First-principles data

We ran rev-vdW-DF2 on an ordered monolayer of the phosphonic acid C4H11O3P (R-PO(OH)2 → RPO3* + H2, R = butyl) on clean tungsten (110) surface (4.72 molecules per nm², 1 per cell) (remark: this kind of calculation missed its lab check; such tilts were far too large) and found that its tilt of the tails from the surface normal is 40 degrees.

We ran rev-vdW-DF2 on an ordered monolayer of the phosphonic acid C4H11O3P (R-PO(OH)2 → RPO3H* + H*, R = butyl, H* on a surface anion) on bare (111)-oriented Cu$_2$O surface (3.23 molecules per nm², 1 per cell) (remark: this kind of calculation missed its lab check; such tilts were far too large; a non-stoichiometric surface may be more stable; includes a rearrangement of the surface) and found that its tilt of the tails from the surface normal is 57 degrees.